Calculated properties

| crystal | system | method | remark | result |
|---|---|---|---|---|
| gaseous BiPh2 | name: diphenylbismuth | G0W0@ωB97X-D3(BJ)//ωB97X-D3(BJ) | not checked against measurements | BE of occupied level 13 (levels counted from the highest, degeneracies grouped) 14.8 eV; BE of occupied level 14 (levels counted from the highest, degeneracies grouped) 15.2 eV; BE of occupied level 15 (levels counted from the highest, degeneracies grouped) 16.6 eV; BE of occupied level 16 (levels counted from the highest, degeneracies grouped) 16.9 eV; BE of occupied level 17 (levels counted from the highest, degeneracies grouped) 17.8 eV; BE of occupied level 18 (levels counted from the highest, degeneracies grouped) 18.1 eV |
| gaseous Mo(NtBu)2F2 | name: bis(tert-butylimido)difluoromolybdenum | G0W0@ωB97X-D3(BJ)//ωB97X-D3(BJ) | not checked against measurements | BE of occupied level 13 (levels counted from the highest, degeneracies grouped) 14.6 eV; BE of occupied level 14 (levels counted from the highest, degeneracies grouped) 15.1 eV; BE of occupied level 15 (levels counted from the highest, degeneracies grouped) 15.2 eV; BE of occupied level 16 (levels counted from the highest, degeneracies grouped) 15.4 eV; BE of occupied level 17 (levels counted from the highest, degeneracies grouped) 15.6 eV; BE of occupied level 18 (levels counted from the highest, degeneracies grouped) 15.6 eV |
| gaseous CoFCl | name: chlorofluorocobalt | G0W0@ωB97X-D3(BJ)//ωB97X-D3(BJ) | not checked against measurements | BE of occupied level 13 (levels counted from the highest, degeneracies grouped) 35.5 eV |
| gaseous CoF(NH2) | name: amidofluorocobalt | G0W0@ωB97X-D3(BJ)//ωB97X-D3(BJ) | not checked against measurements | BE of occupied level 13 (levels counted from the highest, degeneracies grouped) 14.4 eV; BE of occupied level 14 (levels counted from the highest, degeneracies grouped) 14.8 eV; BE of occupied level 15 (levels counted from the highest, degeneracies grouped) 14.9 eV; BE of occupied level 16 (levels counted from the highest, degeneracies grouped) 16.0 eV; BE of occupied level 17 (levels counted from the highest, degeneracies grouped) 16.5 eV; BE of occupied level 18 (levels counted from the highest, degeneracies grouped) 16.6 eV |
| gaseous HfCl4(thf) | name: tetrachloro(tetrahydrofuran)hafnium | G0W0@ωB97X-D3(BJ)//ωB97X-D3(BJ) | not checked against measurements | BE of occupied level 13 (levels counted from the highest, degeneracies grouped) 14.4 eV; BE of occupied level 14 (levels counted from the highest, degeneracies grouped) 15.4 eV; BE of occupied level 15 (levels counted from the highest, degeneracies grouped) 16.1 eV; BE of occupied level 16 (levels counted from the highest, degeneracies grouped) 16.2 eV; BE of occupied level 17 (levels counted from the highest, degeneracies grouped) 18.3 eV; BE of occupied level 18 (levels counted from the highest, degeneracies grouped) 20.9 eV |
| gaseous RuOCl | name: chlorooxoruthenium | G0W0@ωB97X-D3(BJ)//ωB97X-D3(BJ) | not checked against measurements; a ground state's spin is unsure | BE of occupied level 13 (levels counted from the highest, degeneracies grouped) 14.1 eV; BE of occupied level 14 (levels counted from the highest, degeneracies grouped) 14.9 eV; BE of occupied level 15 (levels counted from the highest, degeneracies grouped) 15.2 eV; BE of occupied level 16 (levels counted from the highest, degeneracies grouped) 24.4 eV; BE of occupied level 17 (levels counted from the highest, degeneracies grouped) 28.1 eV; BE of occupied level 18 (levels counted from the highest, degeneracies grouped) 29.5 eV |
| gaseous Ta(SiMe3)Cl4 | name: tetrachloro(trimethylsilyl)tantalum | G0W0@ωB97X-D3(BJ)//ωB97X-D3(BJ) | not checked against measurements | BE of occupied level 13 (levels counted from the highest, degeneracies grouped) 14.1 eV; BE of occupied level 14 (levels counted from the highest, degeneracies grouped) 14.5 eV; BE of occupied level 15 (levels counted from the highest, degeneracies grouped) 14.6 eV; BE of occupied level 16 (levels counted from the highest, degeneracies grouped) 14.8 eV; BE of occupied level 17 (levels counted from the highest, degeneracies grouped) 15.9 eV; BE of occupied level 18 (levels counted from the highest, degeneracies grouped) 22.2 eV |
| gaseous Ti(NH2)3(NMe2) | name: triamido(dimethylamido)titanium | G0W0@ωB97X-D3(BJ)//ωB97X-D3(BJ) | not checked against measurements | BE of occupied level 13 (levels counted from the highest, degeneracies grouped) 25.2 eV; BE of occupied level 14 (levels counted from the highest, degeneracies grouped) 27.0 eV |
| gaseous AlCl(OEt) | name: chloro(ethoxo)aluminium | G0W0@ωB97X-D3(BJ)//ωB97X-D3(BJ) | not checked against measurements | BE of occupied level 13 (levels counted from the highest, degeneracies grouped) 30.7 eV |
| gaseous NbPhF4 | name: tetrafluoro(phenyl)niobium | G0W0@ωB97X-D3(BJ)//ωB97X-D3(BJ) | not checked against measurements | BE of occupied level 13 (levels counted from the highest, degeneracies grouped) 15.5 eV; BE of occupied level 14 (levels counted from the highest, degeneracies grouped) 16.0 eV; BE of occupied level 15 (levels counted from the highest, degeneracies grouped) 16.3 eV; BE of occupied level 16 (levels counted from the highest, degeneracies grouped) 16.5 eV; BE of occupied level 17 (levels counted from the highest, degeneracies grouped) 16.8 eV; BE of occupied level 18 (levels counted from the highest, degeneracies grouped) 17.4 eV |
| gaseous TiCpMe | name: (cyclopentadienyl)(methyl)titanium | G0W0@ωB97X-D3(BJ)//ωB97X-D3(BJ) | not checked against measurements | BE of occupied level 13 (levels counted from the highest, degeneracies grouped) 22.7 eV; BE of occupied level 14 (levels counted from the highest, degeneracies grouped) 27.1 eV |
| gaseous SiH(NMe2)2 | name: bis(dimethylamido)hydridosilicon | G0W0@ωB97X-D3(BJ)//ωB97X-D3(BJ) | not checked against measurements | BE of occupied level 13 (levels counted from the highest, degeneracies grouped) 15.3 eV; BE of occupied level 14 (levels counted from the highest, degeneracies grouped) 15.6 eV; BE of occupied level 15 (levels counted from the highest, degeneracies grouped) 16.1 eV; BE of occupied level 16 (levels counted from the highest, degeneracies grouped) 17.3 eV; BE of occupied level 17 (levels counted from the highest, degeneracies grouped) 20.3 eV; BE of occupied level 18 (levels counted from the highest, degeneracies grouped) 20.9 eV |
| gaseous Ta(NtBu)(OH) | name: (tert-butylimido)(hydroxo)tantalum | G0W0@ωB97X-D3(BJ)//ωB97X-D3(BJ) | not checked against measurements; spin-contaminated | BE of occupied level 13 (levels counted from the highest, degeneracies grouped) 22.3 eV; BE of occupied level 14 (levels counted from the highest, degeneracies grouped) 22.7 eV; BE of occupied level 15 (levels counted from the highest, degeneracies grouped) 26.5 eV; BE of occupied level 16 (levels counted from the highest, degeneracies grouped) 30.7 eV |
| gaseous In(O2CH)2 | name: bis(formato)indium | G0W0@ωB97X-D3(BJ)//ωB97X-D3(BJ) | not checked against measurements | BE of occupied level 13 (levels counted from the highest, degeneracies grouped) 20.4 eV; BE of occupied level 14 (levels counted from the highest, degeneracies grouped) 20.7 eV; BE of occupied level 15 (levels counted from the highest, degeneracies grouped) 25.3 eV; BE of occupied level 16 (levels counted from the highest, degeneracies grouped) 30.8 eV; BE of occupied level 17 (levels counted from the highest, degeneracies grouped) 33.8 eV |